Computed values

MgCd4ZnTe6 [Cm], biaxial ε∥ = +1%, (001) plane | DFT-r2SCAN | mh* (harmonic average over directions) 0.258 mₑ